Relaxed structures from a DFT study of an N vacancy near the interface of Si3N4 on the polar faces of GaN

They can include metastable forms and reference structures, such as a clean host or a free molecule. Learned potentials proposed many of the starting structures, and made any amorphous part.

A periodic cell (Ga150H42N291Si100, charge +2, net moment 1 μB), relaxed in HSE06:
583
Lattice="11.0371 11.4701 0 -11.9201 11.4701 0 -0.2932 -0.2245 23.9293" pbc="T T T"
H -4.256 10.303 0.041
H 7.245 10.312 0.021
N 9.727 12.695 0.435
N 0.079 6.595 0.507
N -1.758 12.677 0.451
N -0.419 18.08 0.533
N -2.764 15.848 0.646
N -2.294 4.403 0.683
N 3.285 5.677 0.684
N -6.015 16.523 0.72
N 0.77 3.573 0.83
N 2.208 8.833 0.798
N -0.928 9.618 0.777
N -7.182 11.074 0.811
N 4.309 11.097 0.771
N 1.251 11.886 0.85
N -4.947 13.441 0.79
N 6.557 13.437 0.809
N -8.126 14.135 0.843
N 3.404 14.178 0.833
N 0.335 15.027 0.837
N 5.692 16.449 0.761
N 1.726 20.312 0.845
N -1.389 21.085 0.788
N -3.158 7.352 0.927
N -6.206 8.069 0.911
N -10.232 11.876 0.872
N 2.615 17.239 0.875
N -3.646 18.825 0.889
N 5.266 8.104 0.972
N -4.063 10.403 1.024
N 7.423 10.412 1.007
Ga -3.19 13.952 1.244
Ga 1.833 7.005 1.258
Ga -1.329 7.829 1.343
Ga -2.242 10.954 1.325
Ga 9.239 10.966 1.318
Ga 8.297 13.966 1.258
Ga -4.16 17.017 1.311
Ga -1.803 19.284 1.34
Ga 0.405 1.658 1.361
Ga -0.536 4.863 1.416
Ga 0.848 10.165 1.381
Ga -0.034 13.137 1.36
Ga 5.253 14.642 1.41
Ga -6.247 14.65 1.378
Ga -0.977 16.328 1.407
Ga 4.311 17.724 1.422
Ga 1.336 18.485 1.37
Ga 0.392 21.624 1.404
Ga 2.572 4.019 1.486
Ga -3.636 5.561 1.458
Ga -7.562 9.31 1.518
Ga 3.924 9.381 1.516
Ga -5.394 11.742 1.465
Ga 6.093 11.749 1.454
Ga -8.554 12.318 1.51
Ga 2.935 12.377 1.452
Ga 2.151 15.548 1.473
Ga -4.472 8.607 1.571
Ga 7.025 8.638 1.58
Ga 4.829 6.375 1.696
N 1.743 7.043 3.247
N 0.361 1.738 3.334
N -0.507 4.824 3.329
N -1.354 7.834 3.3
N 0.824 10.101 3.349
N -2.255 10.926 3.298
N 9.223 10.935 3.295
N -0.087 13.2 3.332
N -3.132 13.961 3.255
N 8.361 13.973 3.269
N -6.277 14.729 3.347
N -0.964 16.292 3.325
N -4.086 17.007 3.283
N -1.827 19.301 3.299
N 2.575 4.02 3.392
N -3.6 5.546 3.376
N -7.569 9.355 3.43
N 3.913 9.371 3.425
N -5.39 11.662 3.408
N 6.093 11.664 3.404
N -8.449 12.41 3.435
N 3.033 12.417 3.4
N 5.213 14.729 3.368
N 2.126 15.467 3.41
N 4.373 17.782 3.389
N 1.245 18.551 3.352
N 0.369 21.58 3.372
N 4.792 6.332 3.539
N -4.469 8.605 3.471
N 7.002 8.614 3.476
Ga -2.731 15.739 3.942
Ga 0.795 3.501 4.001
Ga -2.27 4.266 3.985
Ga -0.032 6.591 3.985
Ga -3.119 7.327 4.019
Ga 2.13 8.843 4.002
Ga -0.943 9.639 3.975
Ga -4.02 10.421 4.014
Ga 7.463 10.435 4.018
Ga -10.247 11.906 4.005
Ga 1.243 11.911 3.982
Ga -1.83 12.701 3.989
Ga 9.651 12.703 3.995
Ga -4.913 13.46 3.958
Ga 6.572 13.468 3.962
Ga -8.014 14.195 4.038
Ga 3.459 14.205 4.031
Ga 0.357 14.972 3.994
Ga -5.798 16.471 4.045
Ga 5.661 16.497 4.024
Ga 2.581 17.271 3.987
Ga -0.5 18.06 4.01
Ga -3.579 18.778 3.994
Ga 1.678 20.319 4.034
Ga -1.397 21.102 3.978
Ga 2.998 5.793 4.063
Ga -6.244 8.073 4.07
Ga 5.241 8.136 4.122
Ga -7.131 11.143 4.077
Ga 4.344 11.174 4.068
N 0.814 3.507 5.947
N -2.26 4.275 5.931
N -0.051 6.582 5.932
N 2.131 8.859 5.949
N -0.949 9.643 5.929
N -1.831 12.691 5.949
N -4.918 13.455 5.926
N 6.568 13.457 5.93
N 0.365 14.976 5.946
N -2.715 15.745 5.902
N 2.581 17.273 5.948
N -3.582 18.801 5.938
N -1.396 21.11 5.933
N -1.385 1.222 5.953
N -5.361 5.031 5.963
N 3.012 5.798 5.984
N -3.13 7.341 5.956
N -6.248 8.092 6
N 5.23 8.104 6.029
N -9.348 8.87 5.977
N -4.024 10.412 5.962
N 7.456 10.414 5.963
N -7.134 11.155 6.012
N 4.343 11.16 6.003
N -10.235 11.922 5.968
N 1.247 11.92 5.952
N -8.021 14.213 5.979
N 3.461 14.212 5.978
N -5.803 16.494 5.971
N -0.51 18.047 5.954
Ga 0.378 1.727 6.627
Ga -2.715 2.492 6.588
Ga 2.572 4.009 6.624
Ga -0.496 4.791 6.585
Ga -3.594 5.552 6.568
Ga 4.79 6.298 6.612
Ga 1.704 7.089 6.614
Ga -1.371 7.873 6.594
Ga -4.471 8.622 6.584
Ga 7.019 8.625 6.587
Ga -7.583 9.365 6.625
Ga 3.886 9.378 6.623
Ga -10.673 10.142 6.624
Ga 0.809 10.146 6.612
Ga -2.263 10.908 6.611
Ga 9.219 10.91 6.613
Ga -5.358 11.675 6.608
Ga 6.12 11.68 6.605
Ga -8.474 12.427 6.63
Ga 3.002 12.438 6.623
Ga -0.063 13.198 6.617
Ga -3.159 13.964 6.576
Ga -6.247 14.705 6.604
Ga 5.232 14.713 6.595
Ga 2.133 15.492 6.599
Ga -0.947 16.253 6.578
Ga -4.03 17.018 6.568
Ga 4.343 17.766 6.606
Ga 1.269 18.549 6.595
Ga -1.82 19.339 6.594
N -2.719 2.499 8.538
N -0.486 4.794 8.535
N -3.599 5.568 8.503
N 1.712 7.091 8.543
N -1.369 7.902 8.543
N -4.48 8.63 8.527
N 7.002 8.629 8.524
N -3.163 13.969 8.53
N -6.255 14.705 8.549
N 5.226 14.709 8.544
N -0.931 16.26 8.531
N -4.039 17.036 8.499
N 1.275 18.558 8.535
N -1.813 19.373 8.542
N 0.388 1.73 8.594
N 2.576 4.015 8.569
N -6.689 6.289 8.55
N 4.788 6.289 8.551
N -7.585 9.358 8.563
N 3.886 9.361 8.554
N -10.664 10.146 8.591
N 0.816 10.146 8.581
N -2.266 10.908 8.571
N 9.216 10.911 8.57
N -5.372 11.666 8.568
N 6.107 11.667 8.562
N -8.472 12.434 8.582
N 3.003 12.439 8.574
N -0.053 13.198 8.587
N 2.136 15.491 8.555
Ga -2.274 4.303 9.129
Ga -0.059 6.601 9.145
Ga -3.144 7.356 9.125
Ga -6.242 8.081 9.148
Ga 5.236 8.089 9.135
Ga -2.713 15.771 9.124
Ga -0.496 18.07 9.133
Ga -3.582 18.824 9.122
Ga -1.393 1.229 9.195
Ga 0.827 3.514 9.243
Ga -5.351 5.018 9.162
Ga 3.011 5.801 9.2
Ga -9.346 8.858 9.223
Ga 2.13 8.863 9.227
Ga -4.037 10.4 9.199
Ga 7.445 10.402 9.19
Ga -7.156 11.141 9.194
Ga 4.319 11.147 9.178
Ga -1.833 12.699 9.186
Ga -4.925 13.448 9.194
Ga 6.552 13.452 9.189
Ga -8.022 14.215 9.226
Ga 3.456 14.223 9.215
Ga 0.392 14.985 9.233
Ga -5.789 16.486 9.156
Ga 2.573 17.271 9.201
Ga -0.933 9.678 9.279
Ga -10.215 11.91 9.28
Ga 1.264 11.913 9.275
Ga -1.375 21.148 9.282
N -3.136 7.383 11.041
N -2.718 15.815 11.047
N -3.574 18.85 11.034
N -1.415 1.246 11.134
N -2.281 4.344 11.053
N -5.336 4.986 11.113
N 3.002 5.807 11.14
N -0.065 6.637 11.063
N -6.229 8.048 11.085
N 5.248 8.057 11.068
N -7.192 11.096 11.135
N 4.282 11.096 11.112
N -1.855 12.715 11.127
N -5.777 16.458 11.104
N 2.567 17.278 11.147
N -0.498 18.109 11.053
N 0.824 3.53 11.235
N -9.333 8.837 11.181
N 2.144 8.835 11.18
N -4.055 10.404 11.175
N 7.431 10.399 11.157
N -4.925 13.437 11.164
N 6.553 13.435 11.156
N -8.022 14.227 11.178
N 3.457 14.229 11.168
N 0.391 15.002 11.231
N -0.926 9.743 11.313
N -10.206 11.898 11.254
N 1.277 11.898 11.253
N -1.366 21.214 11.315
Ga -0.954 16.342 11.642
Ga -2.705 2.567 11.697
Ga -0.521 4.869 11.654
Ga -3.607 5.627 11.719
Ga -6.678 6.253 11.713
Ga 4.799 6.263 11.68
Ga -1.392 7.901 11.739
Ga -4.479 8.591 11.713
Ga 7.002 8.592 11.697
Ga -7.549 9.28 11.748
Ga 3.931 9.287 11.741
Ga -5.445 11.639 11.749
Ga 6.036 11.632 11.716
Ga -3.139 14.038 11.69
Ga -4.046 17.097 11.709
Ga -1.826 19.368 11.729
Ga 0.353 1.711 11.843
Ga 1.671 7.054 11.815
Ga -0.085 13.184 11.838
Ga -6.252 14.694 11.767
Ga 5.226 14.689 11.774
Ga 1.235 18.526 11.816
Ga 2.601 4.054 11.906
Ga -2.348 11.005 11.855
Ga 9.129 11.003 11.86
Ga -8.44 12.432 11.876
Ga 3.048 12.436 11.857
Ga 2.17 15.526 11.918
Ga -10.551 10.109 12.002
Ga 0.927 10.11 12.001
H 0.221 1.513 13.389
H 3.3 12.585 13.442
H -0.226 12.98 13.381
N -2.53 2.953 13.55
H -8.244 12.577 13.454
N -2.945 14.428 13.537
N -0.684 5.2 13.589
N -3.395 5.781 13.638
N -6.451 6.104 13.611
N 5.012 6.121 13.571
N -1.49 7.821 13.639
N -4.496 8.295 13.61
N 6.986 8.286 13.588
N -5.8 11.547 13.602
N 5.67 11.484 13.552
N -1.114 16.681 13.576
N -3.834 17.246 13.626
N -1.924 19.291 13.627
N 1.392 7.132 13.738
N -7.42 8.682 13.748
N 4.055 8.689 13.735
N 0.96 18.612 13.741
N 2.94 4.284 13.786
N 2.528 15.754 13.795
N 8.587 11.47 13.937
N -6.329 14.642 13.893
N 5.145 14.601 13.873
H -0.017 4.537 14.005
N -9.899 9.827 13.969
N 1.561 9.817 13.953
N -2.89 11.487 13.954
H -0.445 16.016 13.991
Si -2.327 4.575 14.077
H -7.214 9.616 14.125
H 4.256 9.624 14.116
H 6.117 14.848 14.087
H -5.363 14.933 14.083
Si -2.751 16.052 14.061
Si -3.519 18.889 14.142
Si -3.084 7.422 14.162
Si -5.983 7.615 14.199
Si 5.495 7.622 14.176
Si -0.227 6.837 14.264
Si -7.387 16.157 14.323
Si -0.658 18.314 14.259
H 0.045 14.122 14.434
Si 4.127 16.118 14.36
H 0.455 2.648 14.451
Si 2.377 8.342 14.467
H -2.149 10.989 14.496
H 9.328 10.978 14.482
Si 1.943 19.815 14.486
Si 6.964 11.18 14.621
Si 5.173 12.81 14.584
Si -6.238 12.886 14.637
Si -4.501 11.222 14.665
Si -3.04 13.206 14.708
Si 8.402 13.185 14.709
N 0.138 14.874 15.12
N 0.562 3.384 15.152
Si 2.175 3.918 15.256
Si -10.559 10.61 15.266
Si 0.897 10.592 15.252
N 6.825 12.844 15.29
N -4.607 12.899 15.338
Si 1.754 15.387 15.26
N -10.362 12.288 15.539
N 1.09 12.267 15.516
N -2.271 4.321 15.743
N -0.804 10.646 15.678
N -2.696 15.792 15.723
N -1.224 22.133 15.677
N -8.51 14.237 15.843
N 2.935 14.214 15.847
N -3.45 19.331 15.85
N -1.369 1.832 15.905
N 5.695 7.649 15.89
N -5.788 7.686 15.911
N -3.023 7.867 15.875
N 6.591 10.174 15.927
N 4.223 11.937 15.901
N -1.786 13.313 15.909
N 4.649 4.921 16.045
N -0.408 6.78 16.015
N -4.868 10.233 15.993
N -7.176 12.075 16.007
N -0.826 18.262 16.011
Si -1.272 14.937 16.131
N 4.27 16.304 16.095
Si -0.863 3.454 16.161
N -8.674 8.048 16.183
N 2.8 8.035 16.155
Si -0.082 0.814 16.284
Si -0.523 12.268 16.29
Si -8.862 12.68 16.293
Si 2.59 12.651 16.277
H -2.851 16.573 16.345
H -2.43 5.105 16.358
N 1.91 5.244 16.395
Si 7.038 8.586 16.43
N 1.515 16.727 16.398
Si -4.446 8.617 16.455
Si -1.683 7.576 16.904
Si -7.103 7.946 16.91
Si 4.373 7.936 16.87
N -10.185 10.035 16.909
N 1.281 10.01 16.891
Si 5.271 10.865 16.91
Si -7.343 14.914 16.922
Si -2.109 19.061 16.886
Si -6.205 10.905 16.966
Si 4.096 14.811 16.986
H 5.967 13.511 17.065
Si 0.053 17.216 17.142
Si 3.391 5.418 17.178
Si 0.46 5.739 17.15
H -5.23 13.901 17.182
Si 3.009 16.868 17.201
Si -0.369 10.183 17.294
Si -0.798 21.675 17.297
N -7.246 9.608 17.524
N 4.242 9.573 17.512
N -0.419 4.195 17.612
Si -8.971 9.166 17.61
Si 2.51 9.155 17.588
N -0.844 15.683 17.579
N 5.246 13.817 17.722
H -4.668 6.055 17.839
N -5.946 14.314 17.793
N -1.185 8.903 17.941
N -9.254 12.805 17.949
N 2.152 12.826 17.922
H -5.167 17.637 17.864
N -1.606 20.385 17.932
N -0.132 0.321 18.008
N -0.585 11.763 18.007
N -2.075 6.416 18.098
N 4.027 6.708 18.072
N 7.081 8.751 18.149
N -2.529 17.921 18.08
N 3.627 18.174 18.107
N 3.522 4.002 18.171
N -4.436 8.799 18.174
N 6.398 11.577 18.175
N 3.059 15.476 18.205
N -5.18 11.653 18.276
H -9.857 12.087 18.322
H 1.602 12.086 18.329
H -3.026 13.495 18.38
N 0.598 6.728 18.586
H 8.304 13.603 18.589
N 0.149 18.179 18.602
Si -3.552 5.986 18.798
Si -4.004 17.493 18.769
Si 7.354 10.341 18.873
Si -4.155 10.381 18.928
Si 2.232 14.199 18.934
Si -1.934 15.341 18.947
Si -1.437 3.877 19.038
Si -9.114 14.168 18.956
N -3.695 15.821 18.984
N -1.854 2.196 19.095
Si 5.461 12.736 19.15
N -2.287 13.646 19.062
Si -5.25 15.194 19.238
N -3.124 4.425 19.349
N 2.111 8.832 19.326
Si -0.906 6.483 19.386
N -9.373 8.828 19.35
Si -1.555 12.143 19.416
Si 9.895 12.144 19.394
Si -6.133 12.615 19.431
Si -1.374 17.964 19.367
N -2.523 10.668 19.498
N 8.964 10.657 19.483
Si -1.383 9.281 19.636
Si -1.821 20.755 19.629
Si -4.987 8.116 19.728
Si 6.507 8.089 19.713
Si 4.253 6.254 19.751
Si 3.817 17.71 19.822
Si 1.601 7.255 19.919
N 0.844 14.483 19.95
Si 1.154 18.708 19.938
N 1.479 3.002 20.028
N 4.536 11.386 19.952
N -7.836 13.628 20.03
N -6.533 16.264 20.011
N -1.102 16.397 20.048
N -0.515 4.927 20.07
N -6.976 11.244 20.095
N 3.366 13.753 20.121
N -3.984 6.853 20.245
N 4.982 16.357 20.177
N 2.569 5.845 20.256
N -1.579 7.75 20.324
N -6.594 7.887 20.301
N 4.9 7.868 20.257
N 6.63 9.721 20.313
N 2.105 17.305 20.261
N -4.415 18.289 20.253
N -2.03 19.232 20.312
Si -4.375 4.033 20.437
N -4.851 9.727 20.361
N -5.443 13.937 20.413
N 5.954 13.936 20.365
N -9.792 11.758 20.51
N 1.698 11.773 20.5
Si 1.172 4.633 20.6
N -0.032 9.867 20.586
Si -9.783 10.014 20.606
Si 1.715 10.049 20.567
Si 0.613 16.097 20.579
N -0.488 21.346 20.599
Si 4.779 9.72 20.793
Si -8.179 12.123 20.848
Si 3.331 12.19 20.792
Si 4.453 14.818 20.758
Si -6.733 9.616 20.896
Si -6.925 14.837 20.917
Si 1.1 1.56 21.035
Si 0.691 13.059 21.041
N -0.52 0.937 21.097
H -0.385 10.683 21.098
N -0.933 12.384 21.121
H -0.847 22.16 21.106
Si -2.787 7.349 21.468
N 0.706 7.329 21.536
H 0.16 8.19 21.498
Si -3.231 18.818 21.461
N 0.237 18.807 21.539
H -0.321 19.658 21.485
N -8.391 9.82 21.75
N 3.138 9.861 21.664
Si 7.255 10.06 21.911
Si -4.222 10.048 21.952
N -4.121 4.296 22.174
N -3.548 11.703 22.188
N 7.921 11.72 22.154
N 0.806 4.786 22.315
N -3.281 8.7 22.344
N 8.188 8.71 22.32
N 0.305 16.278 22.293
N -1.923 5.997 22.352
N 5.527 10.114 22.399
N -7.778 15.119 22.398
N 4.083 15.088 22.416
N -2.384 17.475 22.357
Si -1.687 1.237 22.497
N -1.378 3.017 22.523
N -5.971 10.075 22.463
H 7.118 12.261 22.49
N -7.868 12.376 22.501
N 3.644 12.39 22.466
Si -2.089 12.678 22.513
N 1.263 13.755 22.523
N -1.708 14.434 22.545
N 1.554 2.182 22.575
H -5.998 6.108 22.561
Si -0.161 6.194 22.61
H 4.597 6.217 22.579
H -4.321 12.234 22.603
Si -0.612 17.688 22.644
Si -2.524 4.382 22.838
Si -2.839 15.789 22.792
Si 4.057 10.813 22.947
Si 5.339 16.183 22.941
Si 0.33 3.322 23.035
Si -7.452 10.772 23.002
Si 3.002 13.858 23.04
Si -0.015 14.796 23.047
Si -8.668 13.746 23.077
Si 4.319 5.038 23.418
H 1.989 8.673 23.71
H -1.299 9.382 23.688
H -1.742 20.851 23.698
H -3.511 7.302 23.849
H -6.462 7.905 23.824
H -3.977 18.832 23.819
H 1.498 20.097 23.755
H 4.995 7.851 23.883
